Simulation summary

## HfO<sub>2</sub> (space group Pca2<sub>1</sub>, No. 29), oxygen divacancy (V<sub>O</sub>–V<sub>O</sub>), charge -1, spin 1/2, on the O site with 4 Hf at a mean 2.18 Å and the O site with 4 Hf at a mean 2.18 Å, about C1 symmetry, nucleus: Hf with 5 O at 2.10 to 2.23 Å, with the most spin
DD-PBE0 on HSE06 geometries results
remark: hardly checked against measurements for such a metal; this charge is never the stable one; the electron may be partly the host's own; the orbital term is left out, and may be large; the isotropic part lacks core polarization
isotropic ¹⁷⁷Hf hyperfine coupling a: -19.4 MHz
axial ¹⁷⁷Hf hyperfine coupling b (A∥ = a + 2b): -6.36 MHz

## amorphous HfO2 on amorphous SiO2, Hf atom (bonded to 6 O at 1.94 to 2.19 Å; 0.2 Å into the amorphous HfO2 from the interface) in a stack
HSE06 ΔSCF results
remark: atoms' shifts narrowly missed their lab check; one small model of the interface; the frozen core made Hf's shifts 21% too large in test molecules
core-level Hf 4f binding-energy shift (relative to the mean line inside the amorphous HfO2): -0.10 eV

## gaseous SiI4, name: silicon tetraiodide
binary-encounter-Bethe (BEB) theory on Hartree-Fock orbitals with an ωB97M-V threshold results
remark: not checked against measurements
total electron-impact ionization cross section at 10 eV: 0.341 Å²
total electron-impact ionization cross section at 12 eV: 2.50 Å²
total electron-impact ionization cross section at 15 eV: 7.00 Å²
total electron-impact ionization cross section at 20 eV: 13.2 Å²
total electron-impact ionization cross section at 30 eV: 19.8 Å²
total electron-impact ionization cross section at 50 eV: 23.3 Å²

## bare silicon (001) wafer surface, 2×1 reconstructed, reaction GeCl2(g) → GeCl2* (addition to dangling bonds; the Ge atom bridges the two sites) at the two atoms of one dimer (bare Si and bare Si), 2.36 nm² cell
rev-vdW-DF2//r2SCAN+rVV10 results
remark: not checked against measurements; other bonds change too
reaction energy (from the separated reactants to the product): -2.04 eV

## In-Ga-Zn oxide (amorphous, 3:1:2 metal atomic ratio), In atom (bonded to 6 O at 2.07 to 2.58 Å), defect-free, quenched sample 6
r2SCAN results
remark: such values missed their lab check, which had only other elements; a learned potential made the glass
quadrupole coupling C_Q of ¹¹⁵In: 359 MHz
field-gradient asymmetry η: 0.25

## gas-phase ligand exchange Ni(CH2CHCH2)Cp + Al(CH3)3 → Ni(CH2CHCH2)(CH3) + Al(CH3)2Cp
ωB97M-V//ωB97X-D3(BJ) results
remark: not checked against measurements
transition-state enthalpy at 298 K (relative to the separated reactants, singlet path, step 1 of 2): 39.4 kJ/mol

## gaseous BCl(NMe2)2⁺, doublet, cation of: chlorobis(dimethylamino)borane
ωB97X-D3(BJ) results
Hirshfeld charge on the B atom: 0.21 e
Hirshfeld charge on the Cl atom: -0.01 e
least positive Hirshfeld charge on one dimethylamido ligand: 0.19 e
most positive Hirshfeld charge on one dimethylamido ligand: 0.60 e
Hirshfeld spin population on the B atom: 0.02
Hirshfeld spin population on the Cl atom: 0.05

## gas-phase reaction AlEt3(C2H4) → AlEt3 + C2H4
CCSD(T)//PBE0-D3(BJ) results
remark: a ligand is only loosely held
bond dissociation enthalpy at 298 K: 32.6 kJ/mol

## amorphous InGaZnO4 of low density (5.53 g/cm³), O atom (neighbours Zn at 2.00 Å (which has 4 O), Zn at 2.06 Å (5 O), Zn at 2.12 Å (4 O), In at 2.17 Å (6 O); 3.56 Å from the defect) at an O vacancy holding one H (charge 0; as H on metal; the missing O was bonded to 1 In, 1 Ga and 2 Zn; nearest metals Ga at 1.9 Å, Zn at 2.0 Å, In at 2.2 Å, Zn at 2.7 Å and Ga at 3.5 Å)
LAK on r2SCAN geometries results
remark: not checked against measurements; a learned potential made the glass; it may ionize in a larger cell; this form is never the stable one in HSE06
isotropic ¹⁷O hyperfine coupling: -99.0 MHz
principal ¹⁷O hyperfine value (smallest in size): -89.0 MHz
principal ¹⁷O hyperfine value (middle in size): -90.0 MHz
principal ¹⁷O hyperfine value (largest in size): -118 MHz

## quartz (SiO<sub>2</sub>) (space group P3<sub>2</sub>21, No. 154), vacancy–Ge defect pair (V<sub>O</sub>–Ge<sub>Si</sub>), charge +2, atom: Ge with 3 O at 1.67 to 1.69 Å, part of the defect
PBEsol ΔSCF on r2SCAN geometries results
remark: such values missed their lab check; an unsure alignment; less sure, as charge may have moved towards the hole
core-level Ge 2p binding-energy shift (relative to Ge on Si's site at charge 0): 2.79 eV

## reaction of adsorbed TiCl<sub>4</sub> with adsorbed H to form adsorbed TiCl<sub>3</sub> and adsorbed HCl on the Al-terminated (110) facet of Al<sub>3</sub>Ti
harmonic transition-state theory on r2SCAN+rVV10//rev-vdW-DF2 results
remark: the same calculation in rev-vdW-DF2 missed its lab check on barriers; may include the slab's own magnetism
log10 of the forward rate constant in s⁻¹ (200 °C, per site at unit coverages): -5.5
log10 of the forward rate constant in s⁻¹ (300 °C, per site at unit coverages): -2.1
log10 of the forward rate constant in s⁻¹ (400 °C, per site at unit coverages): 0.4
log10 of the backward rate constant in s⁻¹ (300 °C, per site at unit coverages): 10.5

## SiC adsorbate on Ni-terminated δ-Ni<sub>2</sub>Si(100) (lattice axes b < a < c)
rev-vdW-DF2 results
remark: the surface itself rearranges
net Bader charge on the adsorbate: -0.67 e
work function change on adsorption (one adsorbate per 1.05 nm²): 0.05 eV
highest harmonic wavenumber of the adsorbate: 625 cm-1

## bare wurtzite ZnO(10-10), reaction Zn(Me2amd)2* + 2 H* (on O) → Zn vacancy holding 2 H + Zn(Me2amd)2(g) (Me2amd = N,N'-dimethylacetamidinate) at a top Zn atom (originally bonded to 3 O), 1.34 nm² cell
HSE06-D3(BJ)//r2SCAN+rVV10 results
remark: not checked against measurements; a state may be metastable; crowded by its periodic images
desorption energy of the etch product: 4.15 eV

## the Rh vacancy on Si-terminated MnP-type RhSi(001), ideal cut, lowest-energy termination
r2SCAN results
remark: this method missed its lab check on pure metals' adatoms; a lower path may exist; may depend on the cell's size; this ideal face wouldn't be stable in equilibrium
migration barrier (along [010]): 0.84 eV
migration barrier (across [010]): 1.11 eV

## loss of Cl from the adsorbed amidinate complex Al(Me-amd)Cl to form Al(Me-amd)* + Cl* on RhAl(110) with a mixed Al–Rh top layer, Me-amd: N,N'-dimethylacetamidinate
harmonic transition-state theory on rev-vdW-DF2 results
remark: this method missed its lab check on barriers
log10 of the forward rate constant in s⁻¹ (200 °C): 10.5
log10 of the forward rate constant in s⁻¹ (300 °C): 11.1
log10 of the forward rate constant in s⁻¹ (400 °C): 11.6
log10 of the backward rate constant in s⁻¹ (300 °C, per site at unit coverages): 10.4

## β-Si<sub>3</sub>N<sub>4</sub>(0001) functionalized with 6.0 NH<sub>2</sub> and 6.0 NH per square nanometer, reaction N-SiH3* + NH2 → N-SiH2* + NH3 (hydrogen abstraction by a radical; following N-H* + SiH3(NiPr2) → N-SiH3* + HNiPr2; the grafted Si is bonded to one NH of the surface), 1.50 nm² cell
transition-state theory on HSE06-D3(BJ)//r2SCAN+rVV10 with a ωB97M-V cluster correction results
remark: not checked against measurements
log10 of the rate of crossing the barrier in s⁻¹ (from the gas at 1 Torr, per free site, 100 °C): 2.4
log10 of the rate of crossing the barrier in s⁻¹ (from the gas at 1 Torr, per free site, 200 °C): 2.6
log10 of the rate of crossing the barrier in s⁻¹ (from the gas at 1 Torr, per free site, 300 °C): 2.7
log10 of the rate of crossing the barrier in s⁻¹ (from the gas at 1 Torr, per free site, 400 °C): 2.8